DFT results

When the reaction Si-H* + Si2Cl6 → Si-Si(SiCl3)Cl2* + HCl (ligand exchange on a hydrogen-ended surface; SiCl3 = trichlorosilyl) on dimerized Si(100)-(2×1), θ(H) = 1 ML, one H on every dimer atom (in-plane supercell area 1.18 nm²) is calculated with r²SCAN+rVV10, the ZPE(TS) − ZPE(adsorbed state) is -0.08 eV, the zero-point correction to E<sub>TS</sub>, with the separated reactants as the zero of energy is -0.06 eV, the ZPE(adsorbed state before reaction) − ZPE(separated reactants) is 0.02 eV and the ΔE<sub>ZPE</sub> of the overall reaction, from separated reactants to separated products is -0.04 eV.

When the etch step (*O)2SiF2 + H2O(g) → (*O)SiF2(OH) + *OH (H2O breaking the Si-O back bond; once the site has reacted with 1 HF) on α-cristobalite SiO2(101) with 4.9 single silanols per nm² (1.63 nm² cell) is calculated with r²SCAN+rVV10, the ΔE<sub>ZPE</sub> for the barrier measured from the adsorbed state is -0.11 eV, the ZPE(TS) − ZPE(separated reactants) is 0.00 eV, the ZPE correction to E<sub>ads</sub> before reaction is 0.1 eV and the zero-point contribution to the reaction energy, referenced to the separated reactants and taken to the product is 0.10 eV.

We ran r²SCAN+rVV10 on the etch step (*Si)Ge(OH)3 + H2O(g) → *SiH + Ge(OH)4(g) (H2O breaking the last Ge-Si back bond; once the site has reacted with 2 H2O) on Si<sub>0.5</sub>Ge<sub>0.5</sub>(100)(2×1) with two H per dimer (one on each atom) (initial d(Ge-O) = 1.78, 1.79, 1.80 Å and d(Ge-Si) = 2.39 Å at the reacting Ge, 2.39 Å bond broken, cell area 1.22 nm²) (remark: one random arrangement of the alloy; the saddle covers only part of the step) and found that its zero-point vibrational energy (ZPVE) correction to the barrier height from the adsorbed state is -0.04 eV and its ZPE correction to E<sub>TS</sub> (referenced to the separated reactants) is 0.05 eV.

We ran r²SCAN+rVV10 on the reaction GeH4(g) + Cl* → H* + GeH3Cl(g) (exchange with a surface group; the two bonds swap partners) at a surface Si atom on Cl-covered Si(001)-2×1, with one P atom just under the site (in-plane supercell area 2.36 nm²) and found that its ZPE(TS) − ZPE(adsorbed state) is -0.06 eV, its zero-point correction to E<sub>TS</sub>, with the separated reactants as the zero of energy is -0.03 eV, its ZPE(adsorbed state before reaction) − ZPE(separated reactants) is 0.03 eV and its ΔE<sub>ZPE</sub> of the overall reaction, from separated reactants to separated products is 0.03 eV.

We ran r²SCAN+rVV10 on the reaction O-H* + O-SiH3* → (O)2SiH2* + H2 (later ligand exchange; following O-H* + SiH3(NiPr2) → O-SiH3* + HNiPr2; the grafted Si is bonded to one O of the surface) on hydroxylated α-Al2O3(0001), with 15.3 bridging OH per nm² (1.37 nm² cell) and found that its zero-point correction to the activation barrier is -0.11 eV and its ZPE contribution to the reaction energy, taken to the separated products is -0.23 eV.

When the etch step *OH + *OH → *O + H2O(g) (H2O forming from OH and a neighbouring OH; once the site has reacted with 2 HF) on bare amorphous HfO2 (1.19 nm² cell) is calculated with r²SCAN+rVV10 (remark: one patch of a glass that a learned potential made; the initial surface may have a lower form), the zero-point correction to the activation barrier is -0.08 eV and the ΔE<sub>ZPE</sub> for the reaction to the separated products is -0.12 eV.

We ran r²SCAN+rVV10 on the reaction AlCl3 → AlCl2* + Cl* (dissociative adsorption) on Ru(0001) clean surface (in-plane supercell area 1.01 nm²) and found that its ZPE(TS) − ZPE(adsorbed state) is -0.01 eV, its zero-point correction to E<sub>TS</sub>, with the separated reactants as the zero of energy is 0.00 eV, its ZPE(adsorbed state before reaction) − ZPE(separated reactants) is 0.01 eV and its ΔE<sub>ZPE</sub> of the product state, referenced to the separated reactants is 0.01 eV.

We ran r²SCAN+rVV10 on the etch step CH3Cl(g) → CH3 (on 1 Ni) + Cl (on 1 Ni) (CH3Cl breaking its C-Cl bond) on bare (100) facet of NiO (1.38 nm² slab cell) (remark: a structure isn't fully relaxed; its electronic state is in doubt; no Hubbard U) and found that its ΔE<sub>ZPE</sub> for the barrier measured from the adsorbed state is -0.17 eV and its ZPE(TS) − ZPE(separated reactants) is -0.13 eV.

We ran r²SCAN+rVV10 on the etch step (*Ge)2(*GeF)GeF + HF(g) → (*Ge)(*GeF)GeF2 + *GeH (HF breaking the Ge-Ge back bond) on (2×1) Ge(100) with one fluorine atom chemisorbed on each atom of the surface dimers (A<sub>cell</sub> = 1.28 nm²) and found that its zero-point vibrational energy (ZPVE) correction to the barrier height from the adsorbed state is -0.13 eV, its ZPE correction to E<sub>TS</sub> (referenced to the separated reactants) is -0.06 eV, its ΔE<sub>ZPE</sub> of adsorption into the pre-reaction state is 0.06 eV and its vibrational zero-point correction to the product energy with respect to the infinitely separated reactants is 0.00 eV.

When the reaction AsH3(g) → AsH2* + H* (dissociative adsorption) at the two atoms of one dimer (bare Si and bare Si) on clean Si(001)-2×1 with a single Sn atom immediately beneath the site (in-plane supercell area 2.36 nm²) is calculated with r²SCAN+rVV10 (remark: the adsorbed state is at another site), the ZPE(TS) − ZPE(adsorbed state) is -0.08 eV and the ZPE(adsorbed state before reaction) − ZPE(separated reactants) is 0.07 eV.

When the etch step *MoOCl + *Cl → MoOCl2(g) (the Mo is an adatom, and takes Cl from the terrace) on Mo(110) bearing 5.4 terrace Cl per nm² (1.12 nm² slab cell) is calculated with r²SCAN+rVV10, the zero-point correction to the activation barrier is -0.02 eV.

We ran r²SCAN+rVV10 on the etch step CCl4(g) → CCl3 (near the surface, with no covalent bond to it) + Cl (on 3 Mo) (CCl4 breaking its C-Cl bond) on monolayer MoS2, with one top S in 16 missing (1.40 nm² slab cell) and found that its ΔE<sub>ZPE</sub> for the barrier measured from the adsorbed state is -0.02 eV, its ZPE(TS) − ZPE(separated reactants) is -0.01 eV and its ZPE correction to E<sub>ads</sub> before reaction is 0.01 eV.

When the ligand transfer F* + Si(CH3)4 → CH3* + SiF(CH3)3, which hands CH3 to a top Zr atom (originally bonded to 6 F) on β-ZrF4(-111) (1.80 nm² cell) is calculated with r²SCAN+rVV10, the ΔE<sub>ZPE</sub> for the barrier measured from the adsorbed state is -0.01 eV, the ZPE(TS) − ZPE(separated reactants) is 0.00 eV, the ZPE correction to E<sub>ads</sub> before reaction is 0 eV and the zero-point contribution to the reaction energy with reactants and products both at infinite separation is -0.05 eV.

We ran r²SCAN+rVV10 on the reaction Hf(NMe2)4 → Hf(NMe2)3* + NMe2* (dissociative adsorption) on Ir(111) clean surface (in-plane supercell area 1.02 nm²) (remark: crowded by its periodic images; the saddle covers only a later part of the step) and found that its ZPE(TS) − ZPE(adsorbed state) is -0.02 eV and its zero-point correction to E<sub>TS</sub>, with the separated reactants as the zero of energy is -0.01 eV.